Calculated properties

Crystal; Space group; Method; Result; experiment
AlGaZnAs2S; P3m1, trigonal; DFT-r2SCAN; computed band gap 1.73 eV; -
BePd; P213, cubic; DFT-r2SCAN; "density 8.33 g/cm³; energy above competing phases 121 meV/atom; cohesive energy 4.40 eV/atom; states at Fermi level 0.31 per eV per atom"; BePd (Pm-3m): density 8.54 g/cm³ (X-ray density)